Computed values

Calculations on Sn2NbHf3 (space group Amm2) with PBEsol (remark: doubtful: it relaxed to a cell whose proportions differ from the given one's by over 8%) yield a compression modulus of 130 GPa.